Computed values

Crystal & Case & Theory & Remark & Initial-state part of the Al 2p3/2 shift (relative to Al bonded to O and 2 C in gaseous AlMe2(OiPr), after adding the adsorbate-free surface's work function) [eV] \\
\hline
TiN(111) with a complete NH monolayer at the would-be N positions & Al atom (in C4H10AlO; bonded to O and C, and to 2 N of the surface) of the adsorbed product of the step N-H* + AlMe2(OiPr) → N-AlMe(OiPr)* + CH4, adsorbate coverage of 1.08 per nm² & r2SCAN ΔSCF on r2SCAN+rVV10 geometries & not checked against measurements; an idealized termination; the product may have lower forms & -1.33 \\